crystal & space group & system & functional & remark & result \\
\hline
rhombohedral Sb2Te3 & R-3m & interstitial P & r²SCAN+rVV10 & - & Bader charge of the P atom in charge state -1 -0.50 e \\
aqueous conversion of [Co(C6H4O2)2]²⁻ (distorted tetrahedral, quartet, ligand bound by 4 phenolic O) to [Co(C6H4O2)(C6H5O2)(OH)]²⁻ (tetrahedral, quartet, ligand bound by 3 phenolic O, protonated at phenolic O) & - & balanced by liquid water; ligand, in any protonation state: catecholate & r²SCAN-D4/SMD//B3LYP-D4 with no outer waters & not checked against measurements & change in standard Gibbs free energy at 25 °C 19.3 kJ/mol \\
vitreous Ga$_2$O$_3$ & - & one He atom, static geometry at the minimum-energy site of one simulation cell, centre 2.72 Å from the closest atom of the guest-free glass, closest contact He···O = 2.76 Å & r²SCAN+rVV10 & a learned potential made the glass & Bader atomic charge Q(He) -0.02 e; maximum atomic displacement of the glass 0.04 angstrom; E$_{strain}$ (glass) 0.00 eV \\
amorphous In-Ga-Zn oxide (In:Ga:Zn = 2:3:1) & - & O atom (bonded to 2 In and 1 Ga at 1.85 to 2.21 Å), defect-free, quenched sample 1 & LAK on r²SCAN geometries & such values missed their lab check; a learned potential made the glass & ¹⁷O quadrupole coupling constant (C_Q) -4.11 MHz \\
amorphous In-Zn oxide (In:Zn = 5:1) & - & In atom (neighbours O at 2.13, 2.19, 2.20, 2.23 and 2.32 Å; nearest metal In at 3.06 Å; 1.85 Å from the defect) with the most spin in its sphere at an O vacancy (charge +1; the missing O was bonded to 3 In; nearest metals In at 1.9 Å, In at 2.0 Å, In at 2.1 Å, In at 3.5 Å and In at 3.8 Å) & HSE06 on r²SCAN geometries & not checked against measurements; a learned potential made the glass; it may ionize in a larger cell; this method's Ga and In couplings were 30 to 70% too small in two measured radicals; the isotropic part lacks core polarization; this form is never the stable one in HSE06 & isotropic hyperfine interaction with the indium-115 nucleus 1432 MHz; weakest principal hyperfine coupling to the indium-115 nucleus 1390 MHz; ¹¹⁵In HFCC (intermediate-magnitude principal component) 1391 MHz; ¹¹⁵In hyperfine coupling tensor principal component (largest in magnitude) 1515 MHz \\
low-density a-InGaZnO$_4$ model with ρ = 5.24 g·cm⁻³ & - & O atom (bonded to 2 In and 1 Ga; 2.93 Å from the defect) at an O vacancy (charge 0; the missing O was bonded to 2 Ga and 1 Zn; nearest metals Zn at 1.4 Å, Ga at 1.7 Å, Ga at 2.8 Å, Ga at 3.6 Å and In at 3.7 Å) & LAK on r²SCAN geometries & such values missed their lab check; a learned potential made the glass; the sign means little, as η is near 1 & ¹⁷O quadrupole coupling constant (C_Q) -2.93 MHz \\
the gas-phase ion-pair formation e⁻ + Sn(nBu)Cl2 → Sn(nBu)Cl⁺ + Cl⁻ + e⁻ & - & - & PBE0-D3(BJ)//ωB97X-D3(BJ) & not checked against measurements & thermochemical reaction threshold ΔE(0 K) 6.89 eV \\
gaseous WF2 & - & name: tungsten difluoride & ωB97M-V without VV10//ωB97X-D3(BJ) & a ground state's spin is unsure & permanent electric dipole moment 0.00 D \\